Computed values

Formula	Symmetry	Theory	Result	experimental value
LaB2N3	Cm	r2SCAN	density 4.93 g/cm3; E_coh 6.60 eV per atom	-
Ba6Nb2O11	P1	PBE	density 5.54 g/cm3; signed distance to the hull of all other phases (positive above) 29 meV/atom; E_coh 5.92 eV per atom	Ba6Nb2O11 (phase not stated): density 5.98 g/cm³ (given as specific gravity)
Li2NiFeO4	I-4m2	r2SCAN	density 4.72 g/cm3; E_coh 4.68 eV per atom; DOS at E_F 0.07 per eV per atom	-
Mg(BrO3)2	P21	r2SCAN	density 3.56 g/cm3; signed distance to the hull of all other phases (positive above) 132 meV/atom; E_coh 2.92 eV per atom	-
LuAgS2	I4_1md	r2SCAN+rVV10	density 6.97 g/cm3; signed distance to the hull of all other phases (positive above) 17 meV/atom; E_coh 4.98 eV per atom	-
CsPaSe3	Pnma	r2SCAN+rVV10	density 5.82 g/cm3; signed distance to the hull of all other phases (positive above) 45 meV/atom; E_coh 4.74 eV per atom	-
KInTe2	I-4m2	r2SCAN+rVV10	density 4.74 g/cm3; E_coh 2.96 eV per atom	-
Ni7O8	P-3m1	r2SCAN+U	density 6.31 g/cm3; signed distance to the hull of all other phases (positive above) 53 meV/atom; DOS at E_F 0.25 per eV per atom	-
Sc3Hf8Cu8	I4/mmm	r2SCAN	density 10.24 g/cm3; signed distance to the hull of all other phases (positive above) 23 meV/atom; E_coh 5.12 eV per atom; DOS at E_F 0.82 per eV per atom	-
VCoP	Pnma	r2SCAN	density 6.85 g/cm3; E_coh 5.10 eV per atom; DOS at E_F 0.074 per eV per atom	-
Tl2S	P-3m1	vdW-DF-cx	density 8.24 g/cm3; signed distance to the hull of all other phases (positive above) 15 meV/atom; DOS at E_F 0.08 per eV per atom	Tl2S (carlinite, R-3): density 8.39 g/cm³ (single crystal)
NbNI	R-3m	r2SCAN+rVV10	density 6.60 g/cm3; signed distance to the hull of all other phases (positive above) 111 meV/atom; E_coh 5.24 eV per atom; DOS at E_F 0.31 per eV per atom	-
La7Pt3	P6_3mc	r2SCAN	density 8.43 g/cm3; signed distance to the hull of all other phases (positive above) -22 meV/atom; E_coh 5.30 eV per atom; DOS at E_F 0.99 per eV per atom	-
Li3Ca4Al2H9	I4mm	r2SCAN	density 1.82 g/cm3; signed distance to the hull of all other phases (positive above) 141 meV/atom; E_coh 2.70 eV per atom; DOS at E_F 0.11 per eV per atom	-
TeS5	C2	r2SCAN+rVV10	density 3.08 g/cm3; E_coh 2.93 eV per atom	-
double perovskite Ba2CaTeO6	-	r2SCAN	density 6.01 g/cm3; signed distance to the hull of all other phases (positive above) -93 meV/atom; E_coh 5.18 eV per atom	density 6.04 g/cm³ (perovskite-type, X-ray density)
Al(OH)3	Cc	r2SCAN+D4	density 2.78 g/cm3; signed distance to the hull of all other phases (positive above) 25 meV/atom	Al(OH)3 (gibbsite, P21/c): density 2.4 g/cm³ (specific gravity)
Ti2Ni3Sn2	R3m	PBE	density 7.66 g/cm3; E_coh 4.90 eV per atom; DOS at E_F 0.56 per eV per atom	-
SrMnP2	P2_1/m	r2SCAN	density 4.02 g/cm3; signed distance to the hull of all other phases (positive above) 41 meV/atom; E_coh 3.89 eV per atom; DOS at E_F 0.06 per eV per atom	-
Mg2NiRu3Sn2	R3m	r2SCAN	density 8.84 g/cm3; E_coh 4.37 eV per atom; DOS at E_F 0.355 per eV per atom	-
AuSiP	P2_13	r2SCAN	density 6.91 g/cm3; signed distance to the hull of all other phases (positive above) 236 meV/atom; E_coh 3.83 eV per atom	-
Rh2HfIn	Fm-3m	r2SCAN	density 12.42 g/cm3; E_coh 5.76 eV per atom; DOS at E_F 0.67 per eV per atom	-
Cs2CoO2	C2/m	r2SCAN+rVV10	density 4.21 g/cm3; signed distance to the hull of all other phases (positive above) 110 meV/atom; E_coh 3.72 eV per atom	-
α-CaAlF5	-	PBE	density 2.82 g/cm3; signed distance to the hull of all other phases (positive above) -10 meV/atom; E_coh 5.30 eV per atom	-